Simulation summary

Within RPBE, S at the Σ7 (111) twist grain boundary in fcc Cu (areal solute density 0.86 atoms/nm²) (remark: the same calculation in r2SCAN missed its lab check) is found to have a lowest segregation energy E_seg,min with respect to the most stable solute site in bulk Cu (negative if bound) of -0.44 eV.